DFT results

With MGGAC, we obtain for Mo3WN4 (space group P-6m2) (-0.8% uniaxial strain along [11-20]) a calculated bandgap energy of 0.0 eV.
With HISS, we obtain for monoclinic Hf1 S2 Se2 W1 (space group C2/m, no. 12) (using the HfTiS₂Se₂ cell parameters) a calculated bandgap energy of 0.0 eV.
Calculations on rhombohedral F6 Na1 Ru1 (space group R3̄, no. 148) with r2SCANh yield a calculated bandgap energy of 3.2 eV.
Calculations on trigonal As2 Hf1 O8 Sr1 (space group P3̄m1, no. 164) with HSE06 yield a calculated bandgap energy of 5.7 eV.
Calculations on triclinic Br5 Cl1 In2 Tl2 (space group P1, no. 1) with PBEsol yield a calculated bandgap energy of 1.2 eV.
Calculations on trigonal Hg1 Te2 Zn1 (space group P3m1, no. 156) with HSE06 yield a calculated bandgap energy of 0.7 eV.
With rSCAN, we obtain for orthorhombic indium orthovanadate (space group Cmcm, no. 63) a calculated bandgap energy of 3.5 eV.
With PBEsol, we obtain for tetragonal Co4 Cu2 Ni3 Pt3 (space group I4/mmm, no. 139) a calculated bandgap energy of 0.0 eV.